Within r²SCAN, the point defect F_N (site 1 of 3) in rhombohedral Zr6CN3 (R3) (substitution level 1/9) (remark: doubtful: it includes the strain energy of another functional's geometry) is found to have a substitution energy of -0.55 eV.

The point defect Sb_Sn in cubic Ba2ZrSnO6 (Fm-3m) (substitution level 1/4) was studied in GGA-PBE (remark: doubtful), where its substitution energy equals 1.69 eV.

Vanadium at the niobium position in hexagonal TaNb2P3 (P-6m2) (substitution level 1/8) was studied in r²SCAN (remark: doubtful: it includes the strain energy of another functional's geometry), where its substitution energy equals 0.75 eV.

Within GGA-PBEsol, the point defect Nb_Ti (site 1 of 2) in monoclinic Ti3CN2 (C2/m) (substitution level 1/15) is found to have a substitution energy of 1.15 eV.

The point defect Sb_Se in hexagonal WVSe2Te2 (P-6m2) (substitution level 1/8) was studied in SevenNet-0 (machine-learned potential) (remark: doubtful: it includes the strain energy of another functional's geometry), where its substitution energy equals 1.26 eV.

Within r2SCAN+rVV10, the point defect Sn_Bi (site 1 of 3) in triclinic Bi3SbSe3Te3 (P1) (substitution level 1/9) (remark: doubtful: it includes the strain energy of another functional's geometry) is found to have a substitution energy of 0.24 eV.

Within PET-OMat-S (machine-learned potential), As substituting for Se in Sb4SeS5 (P21/m) (1 in 4) is found to have a substitution energy of 1.05 eV.

The point defect In_Cd in trigonal ordered Mg0.5Cd0.5S0.5Se0.5 (P3m1) (substitution level 1/9) was studied in PBE+D3 (remark: doubtful: it includes the strain energy of another functional's geometry), where its substitution energy equals 0.79 eV.

The point defect Hf_Ti in hexagonal Zr3Ti2Si3 (P63/mcm) (substitution level 1/8) was studied in r²SCAN, where its substitution energy equals 0.22 eV.

Within r²SCAN, the point defect In_Pb (site 1 of 2) in rhombohedral Pb3CdSe4 (R-3m) (substitution level 1/12) (remark: doubtful: it includes the strain energy of another functional's geometry) is found to have a substitution energy of 0.62 eV.

The point defect Si_Al (4-fold site) in trigonal Al2CS (P3m1) (substitution level 1/18) was studied in PBE+D3 (remark: doubtful: it includes the strain energy of another functional's geometry), where its substitution energy equals 2.36 eV.

Within WC, the point defect Te_As in orthorhombic B3P2As (Imm2) (substitution level 1/5) (remark: doubtful: it includes the strain energy of another functional's geometry) is found to have a substitution energy of 2.38 eV.

The point defect Ta_Nb in tetragonal TiNbCuAl5 (P4/mmm) (substitution level 1/4) was studied in optB88-vdW (remark: doubtful: it includes the strain energy of another functional's geometry), where its substitution energy equals 0.32 eV.

Within GGA-PBEsol, the point defect Co_Ga (site 1 of 2) in monoclinic ordered In0.5GaAl0.5O3 (Cm) (substitution level 1/6) is found to have a substitution energy of 3.36 eV.

Within r2SCAN+D3(BJ), the point defect Ga_Mg (site 2 of 3) in monoclinic MgSnO2 (Pm) (substitution level 1/6) is found to have a substitution energy of 3.50 eV.

The point defect Cs_K in tetragonal ordered K0.5Na0.5MgF3 (P4/mmm) (substitution level 1/4) was studied in PET-OMat-S (machine-learned potential), where its substitution energy equals 0.69 eV.